r²SCAN predicts that ScNiSb (P63/mmc, no. 194) has an energy of formation of -0.8 eV per atom.
r²SCAN predicts that Pu3PO3 (R-3, no. 148) has a volume of 19 Å³ per atom.